Q: What does ωB97M-V/SMD//B3LYP-D4 give for the first transition state in the aqueous cleavage of the In-As bond of In(OH)2(H2O)-AsH2 (a cluster model of InAs) by acetic acid (3 further explicit waters, etchant at 1 mol/L, a path on which the metal first binds the new group; at this point: In-O forms)?
A: The In-As Wiberg bond order (bond to the leaving group) is 1, the intrinsic atomic orbital charge on the central In is 1.29 e, the intrinsic atomic orbital charge on the leaving As is -0.10 e and the In-O Wiberg bond order (forming bond) is 0.10.